wurtzite boron phosphide | r²SCAN+rVV10 | ΔHf -0.48 eV/atom; vs experiment: BP (phase not stated): formation enthalpy = -27.6 kcal/mol (298 K, crystalline, fluorine bomb calorimetry)
Ca2RhH6 in Fm-3m, (331) surface | DFT (r2SCAN) | vacuum work function 2.29 eV
SrB4N5H in P2_1/c, #14 | DFT (r2SCAN) | ρ 2.62 g/cc | formation energy ΔEcp relative to the most competing phases 37 meV/atom | cohesive energy (E_coh) 6.01 eV/atom
W3Te2Se4 in C2/c, #15 | r²SCAN+rVV10 | V/N 22.6 A^3/atom